Calculated properties

formula & symmetry & functional & result \\
\hline
SbAs3 & Pmmn & DFT-r2SCAN & average QTAIM atomic volume of Sb 26.3 Å^3; average QTAIM atomic volume of As 23.8 Å^3 \\
trigonal PbAl2Ti2O8 & P-3 & DFT-r2SCAN & average QTAIM atomic volume of Pb 22.4 Å^3; average QTAIM atomic volume of Al 3.6 Å^3; average QTAIM atomic volume of Ti 8.4 Å^3; average QTAIM atomic volume of O 18.1 Å^3 \\
La3SbTe2 & P-3m1 & r2SCAN+rVV10 & average QTAIM atomic volume of La 24.7 Å^3; average QTAIM atomic volume of Sb 43.9 Å^3; average QTAIM atomic volume of Te 43.3 Å^3 \\
monoclinic Ba6IrAu3 & P21/c & DFT-r2SCAN & average QTAIM atomic volume of Ba 35.1 Å^3; average QTAIM atomic volume of Ir 42.1 Å^3; average QTAIM atomic volume of Au 48.2 Å^3 \\
tetragonal Sr2Zn3Ga4Sn & P-4m2 & DFT-r2SCAN & average QTAIM atomic volume of Sr 19.4 Å^3; average QTAIM atomic volume of Zn 19.3 Å^3; average QTAIM atomic volume of Ga 22.2 Å^3; average QTAIM atomic volume of Sn 26.9 Å^3 \\
Na2Li2B2O5 & Cmcm & DFT-r2SCAN & average QTAIM atomic volume of Na 8.2 Å^3; average QTAIM atomic volume of Li 3.0 Å^3; average QTAIM atomic volume of B 1.6 Å^3; average QTAIM atomic volume of O 16.7 Å^3 \\
C16H11BrO & Pc & r2SCAN+rVV10 & average QTAIM atomic volume of C 10.3 Å^3; average QTAIM atomic volume of H 6.5 Å^3; average QTAIM atomic volume of O 18.1 Å^3; average QTAIM atomic volume of Br 36.4 Å^3 \\
hexagonal Li2Sb & P-62c & DFT-r2SCAN & average QTAIM atomic volume of Li 4.0 Å^3; average QTAIM atomic volume of Sb 51.3 Å^3 \\
hexagonal Mg3NiRh2Zn3 & P-62m & DFT-r2SCAN & average QTAIM atomic volume of Mg 5.6 Å^3; average QTAIM atomic volume of Ni 16.7 Å^3; average QTAIM atomic volume of Rh 25.2 Å^3; average QTAIM atomic volume of Zn 16.5 Å^3 \\
monoclinic KCaBeF5 & C2/c & DFT-r2SCAN & average QTAIM atomic volume of K 20.4 Å^3; average QTAIM atomic volume of Ca 11.8 Å^3; average QTAIM atomic volume of Be 1.3 Å^3; average QTAIM atomic volume of F 17.3 Å^3 \\
monoclinic Mg2CrSbO6 & P21/m & r2SCAN+U & average QTAIM atomic volume of Mg 4.9 Å^3; average QTAIM atomic volume of Cr 7.7 Å^3; average QTAIM atomic volume of Sb 8.7 Å^3; average QTAIM atomic volume of O 12.6 Å^3 \\
monoclinic C12H8FeN10 & C2/m & r2SCAN+rVV10 & average QTAIM atomic volume of Fe 7.6 Å^3; average QTAIM atomic volume of C 10.1 Å^3; average QTAIM atomic volume of N 15.4 Å^3; average QTAIM atomic volume of H 5.9 Å^3 \\